Computed values

crystal & system & theory & distance from the Ru atom to its nearest neighbour, Te (charge -1) [Å] & displacement of the Ru atom from the lattice site (charge -1) [Å] \\
\hline
rhombohedral antimony(III) telluride & Ru-on-Sb substitution (RuSb) & r²SCAN+rVV10 & 2.69 & 0.27 \\
cubic zinc telluride & Ru-on-Zn substitution (RuZn) & r²SCAN+rVV10 & 2.63 & 0.03 \\